At the r2SCAN meta-GGA level, orthorhombic distrontium silicide (Pnma, no. 62) (temperature: 300) shows a lattice thermal conductivity along c at 300 K by the Boltzmann equation in r2SCAN of 1.51 W/(m K).

At the r2SCAN+rVV10 level, silver copper zirconium telluride (AgCuZrTe3) (C2/m, no. 12) (temperature: 300) shows a lattice thermal conductivity along c at 300 K by the Boltzmann equation in r2SCAN of 0.85 W/(m K).

At the r2SCAN meta-GGA level, CdCu2GeTe3S (Cm, no. 8) (temperature: 300) shows a lattice thermal conductivity along c at 300 K by the Boltzmann equation in r2SCAN of 3.76 W/(m K).

According to r2SCAN meta-GGA, ordered Hg0.5Zn0.5O (R-3m, no. 166) (temperature: 300) has a lattice thermal conductivity along c at 300 K by the Boltzmann equation in r2SCAN of 11.09 W/(m K).

At the r2SCAN meta-GGA level, NaInSn2 (P212121) (temperature: 300) shows a lattice thermal conductivity along c at 300 K by the Boltzmann equation in r2SCAN of 0.78 W/(m K).

At the r2SCAN meta-GGA level, scandium rhodium telluride (ScRhTe) (F-43m, no. 216) (temperature: 300) shows a lattice thermal conductivity along c at 300 K by the Boltzmann equation in r2SCAN of 13.13 W/(m K).

At the r2SCAN meta-GGA level, FeSi4P4 (P1, no. 1) (temperature: 300) shows a lattice thermal conductivity along c at 300 K by the Boltzmann equation in r2SCAN of 45.58 W/(m K).

According to r2SCAN+rVV10, potassium mercury tin telluride (K2HgSnTe4) (I-42m, no. 121) (temperature: 300) has a lattice thermal conductivity along c at 300 K by the Boltzmann equation in r2SCAN of 1.11 W/(m K).